DFT results

Q: What does r2SCAN+rVV10 give for IrNiCuAg<sub>4</sub> (Cm, monoclinic) (remark: doubtful: it includes the strain energy of another functional's geometry)?
A: The ΔE<sub>mix</sub> vs. Cm IrNiCu<sub>5</sub> and Cm IrNiAg<sub>5</sub> is 48.38 meV atom⁻¹.

Task: estimate the DFT-LDA result for IrNiCu<sub>2</sub>Ag<sub>3</sub> (Cm, monoclinic) (remark: doubtful: it includes the strain energy of another functional's geometry).
Answer: ΔE<sub>mix</sub> vs. Cm IrNiCu<sub>5</sub> and Cm IrNiAg<sub>5</sub> 57.20 meV atom⁻¹